Calculated properties

Formula  Symmetry  Theory  Bulk modulus B0 [GPa]
ordered KCuS0.5Te0.5  Amm2, no. 38  PET-OMAD-S (machine-learned potential)  17